According to r²SCAN, the (150) face of orthorhombic AlZn2SiPSe4 [C2221] has an E_surf of 0.58 J/m².
According to r²SCAN+U, orthorhombic NiMgGeO4 [Imma] has a compression modulus of 192 GPa.
At the PBEsol level, cubic Nb4Ge3 [I-43d] shows a magnetic moment per atom of 0.00 μ_B/atom.
According to DD-RSH-CAM with spin-orbit coupling, rhombohedral InSb3O14P2 [R-3m] has a calculated DD-RSH-CAM minimum direct gap minus fundamental gap of 0.00 eV.